| compound | space group | theory | remark | carrier thermal conductivity at room temperature according to the Wiedemann–Franz law [W/(m·K)] | Pugh's ductility index (B/G) | longitudinal sound velocity v_L [km s⁻¹] | shear-wave speed c_s [km s⁻¹] | average speed of sound [km s⁻¹] | Θ_D [K] | minimum lattice thermal conductivity [W/(m·K)] |
|---|---|---|---|---|---|---|---|---|---|---|
| Ge2 Pd1 Y1 Zn1 | I-4m2 | r²SCAN | metallic, and in good metals electrons carry most of the heat | 37 | 2.18 | 4.83 | 2.58 | 2.88 | 327 | 0.81 |
| ZrGe | Pnma | r²SCAN | metallic, and in good metals electrons carry most of the heat | 27 | 1.74 | 5.68 | 3.24 | 3.60 | 403 | 0.96 |
| Ga1 Ir4 Mg1 Zn2 | P4/mmm | r²SCAN | metallic, and in good metals electrons carry most of the heat | 150 | 2.07 | 4.85 | 2.63 | 2.94 | 364 | 0.98 |
| Al1 Pd6 Se2 | I4mm | r²SCAN | metallic, and in good metals electrons carry most of the heat | 9.2 | 3.81 | 4.23 | 1.86 | 2.11 | 244 | 0.67 |
| In1 N1 Sc2 | P63/mmc | r²SCAN | metallic, and in good metals electrons carry most of the heat | 34 | 1.44 | 6.28 | 3.77 | 4.17 | 482 | 1.2 |
| Ga1 Se4 Y5 | I4/m | r²SCAN | metallic, and in good metals electrons carry most of the heat | 26 | 1.58 | 4.96 | 2.91 | 3.22 | 331 | 0.71 |
| Nb1 Pd6 Sb1 | P4/mmm | r²SCAN | metallic, and in good metals electrons carry most of the heat | 18 | 3.02 | 4.77 | 2.29 | 2.57 | 305 | 0.82 |
| C1 La1 Si2 W2 | P4/mmm | r²SCAN | metallic, and in good metals electrons carry most of the heat | 19 | 1.53 | 6.00 | 3.54 | 3.92 | 460 | 1.1 |
| Al3 Pt1 Ru2 | Cmmm | r²SCAN | metallic, and in good metals electrons carry most of the heat | 180 | 1.75 | 6.29 | 3.58 | 3.98 | 498 | 1.3 |
| Mg1 Rh4 Y3 | R-3m | r²SCAN | metallic, and in good metals electrons carry most of the heat | 120 | 2.62 | 4.75 | 2.39 | 2.68 | 301 | 0.75 |
| B4 V1 Zr1 | P6/mmm | r²SCAN | metallic, and in good metals electrons carry most of the heat | 83 | 1.11 | 10.1 | 6.46 | 7.10 | 1017 | 3.0 |
| Ir1 Ni1 | Pmmn | r²SCAN | metallic, and in good metals electrons carry most of the heat | 63 | 2.21 | 5.15 | 2.74 | 3.06 | 391 | 1.1 |